DFT results

top-layer HfSSe (S-Hf-Se from the bottom) over bottom-layer GaSe, AbbA CbA stacking (stacking listed bottom to top, anions in uppercase, layers strained to a common in-plane lattice constant) was studied in optB86b-vdW (remark: not checked against measurements), where its E_v vs. top-surface vacuum level equals -5.962 eV and its energy of the conduction band bottom with the top-side vacuum level set to zero equals -5.161 eV.